Simulation summary

| formula | space group | case | functional | result |
|---|---|---|---|---|
| PbVAlO4 | Cmce, orthorhombic | - | PBE+U | lattice constant a 12.09 Å; lattice constant b 10.75 Å; lattice constant c 5.569 Å |
| MnFe3Co4 | Cm, monoclinic | under biaxial strain of +2.4% in the (001) plane | DFT (PBEsol) | lattice constant a 4.964 Å; lattice constant b 8.083 Å; lattice constant c 4.806 Å; density 8.445 g/cm³; mean distance to the nearest neighbour 2.396 Å; shortest distance from Fe to its first shell of neighbours 2.399 Å |